Simulation summary

At the r2SCAN level, VCr3B2 (Fmm2) (uniaxial strain ∥ [001]: -0.8%) shows an average DOS within approximately ±0.2 eV of the Fermi level of 0.743 states/eV per atom, an E_strain of 0.827 meV atom⁻¹ and a uniaxial tensile stress (negative in compression) of -3.485 GPa.

According to GFN1-xTB (tight binding), GeSi7C2 (R3m) (at 4 GPa) has an average DOS within approximately ±0.2 eV of the Fermi level of 0.076 states/eV per atom.

According to HSE06, ZrMo3C4 (I4/mmm) (lattice parameters set to ZrTa3C4 values) has an average DOS within approximately ±0.2 eV of the Fermi level of 0.479 states/eV per atom.

According to PBEsol, NbCo2Zn (Fm-3m) (+2.4% biaxial (001) strain at constant perpendicular cell length) has an average DOS within approximately ±0.2 eV of the Fermi level of 0.629 states/eV per atom, an average band velocity magnitude at E_F of 2.275 10⁵ m/s, a spin polarisation near the Fermi level of 62.35 %, a highest spin moment of any atom of 0.578 μB, an E_strain of 18.93 meV atom⁻¹ and a mean in-plane stress σ_∥ (positive = tensile) of 9.641 GPa.